According to r²SCAN, CaGe(PO4)2 (space group C2/c) has a ρ of 3.63 g/cm3, an energy relative to competing phases of -6 meV per atom and a cohesive energy of 5.46 eV per atom.
According to r²SCAN, Ta6SnSb (space group No. 200) has a magnetic moment of 0.00 μB/atom.
At the r²SCAN level, Zr2ZnSn3 (space group No. 51) (NSP calculation) shows a ρ of 7.73 g/cm3, a cohesive energy of 4.17 eV per atom and a DOS(EF) of 0.418 per eV per atom.
At the r2SCAN+rVV10 level, Hf5Al3C (space group No. 193) shows a bulk modulus B0 of 126 GPa.
At the HSE06 level, Mg3Ta2O8 (space group No. 88) shows a calculated minimum direct band gap of 6.01 eV, a calculated band gap with SOC of 5.96 eV, a ρ of 6.33 g/cm3 and an energy relative to competing phases of 56 meV per atom.
At the r²SCAN level, the N interstitial (N(i)) in α-nickel(II) sulfide (space group No. 194) shows a relaxation volume of one N interstitial of 9.3 Å3 and a change in the cell's net magnetic moment due to a single nitrogen interstitial of 0.93 μ_B.
At the r2SCAN+rVV10 level, SrPd3P16F48 (space group F-43m) shows a volume per atom of 17.8 Å³ per atom.
At the r2SCAN+rVV10 level, the (20-1) surface plane of RbAu2Sb2 (space group No. 12) shows an E_surf of 0.42 J/m².
According to HSE06, AgZnGaTe3 (space group No. 122) has a calculated minimum direct band gap of 1.30 eV, a calculated band gap with SOC of 1.05 eV, a ρ of 5.73 g/cm3 and an energy relative to competing phases of 9 meV per atom.
At the r²SCAN level, Zr3ON (space group No. 12) shows a bulk modulus B0 of 186 GPa.
At the r²SCAN level, Fe2NiB (space group I-4) shows a magnetic moment of 1.39 μB/atom.
At the r2SCAN+rVV10 level, BaSrGdNbO6 (space group No. 4) (remark: the magnetic order is undecided) shows a highest magnetic moment on any atom of 6.82 μ_B, a magnetisation μ0M of 0.55 T and an energy by which FM order is favored over the best competing order of 0.0 meV per magnetic atom.
According to r²SCAN, SrLaCuSe3 (space group Pnma) has a volume per atom of 25.3 Å³ per atom.
At the r2SCAN+rVV10 level, the (210) surface plane of half-Heusler LiGaSn shows a vacuum work function of 3.89 eV.
According to r2SCAN+rVV10, for its lowest face, Mn2Ni (space group No. 71) has a surface energy of 1.75 J/m² and a workfunction ϕ of 3.62 eV.
According to PBEsol, the O interstitial (O(i)) in Sc5TaN6 (space group No. 12) has a binding energy of an extra oxygen atom to the host lattice of -0.10 eV, a relaxation volume of one O interstitial of 13.0 Å3 and a change in the cell's net magnetic moment due to a single oxygen interstitial of 0.00 μ_B.
At the r2SCAN+rVV10 level, AgCdInSe3 (space group C2221) shows a shear modulus of 13 GPa and a Young's modulus E of 36 GPa.
According to r²SCAN, interstitial Si in Nb3C (space group Pmmn) has a change in the cell's net magnetic moment due to a single silicon interstitial of 0.00 μ_B.
At the r2SCAN+rVV10 level, Cu8Mg16In7TaSe32 (space group No. 1) shows a formation energy from the elements of -0.93 eV per atom.
According to r²SCAN, the (001) surface plane of Sc3Mg4Al (space group No. 71) has a r2SCAN E_ads(H2, molecular) of -0.35 eV.
At the r2SCAN+rVV10 level, CsHf2Br9 (space group No. 13) shows a volume per atom of 33.0 Å³ per atom.
According to a search for surface states (r2SCAN), BaTa2O6 (space group Pbam) (remark: may differ on a face or cut of like energy) has a calculated intrusion of empty surface bands into the bulk gap of 0.08 eV, a calculated energy by which filled surface states extend into the bandgap of 0.06 eV and a calculated part of the energy gap Eg taken up by surface states of 0.14 eV.
According to r2SCAN+rVV10, GeSi2S6 (space group No. 122) has a volume per atom of 22.2 Å³ per atom.
According to r2SCAN+rVV10, Cs2TaI6 (space group No. 225) has a volume per atom of 42.0 Å³ per atom.
According to r²SCAN, the (10-3) surface plane of Zr6Co2N (space group No. 14) (NSP calculation) has an E_surf of 1.91 J/m².
According to r²SCAN, the (211) surface plane of L12 Pt3Pb has an E_surf of 1.21 J/m².
At the r²SCAN level, Hf3SnN (space group Cmcm) shows a ρ of 12.63 g/cm3, an energy relative to competing phases of 15 meV per atom, a cohesive energy of 6.44 eV per atom and a DOS(EF) of 0.47 per eV per atom.
According to r2SCAN+rVV10, the (11-20) surface plane of SnSi4Te4Se (space group No. 160) has an E_surf of 0.49 J/m².
At the r2SCAN+rVV10 level, Cu2HgSiSe3S (space group No. 8) shows a magnetic moment of 0.00 μB/atom.
At the HSEsol level, ZnBeTe2 (space group No. 115) shows a volume per atom of 24.8 Å³ per atom.
At the r²SCAN level, Ba7Mn6O19 (space group No. 12) shows a magnetic moment of 0.00 μB/atom.
At the HSE06 level, pseudocubic Si3P4 (space group P-43m) shows a calculated minimum direct band gap of 1.09 eV.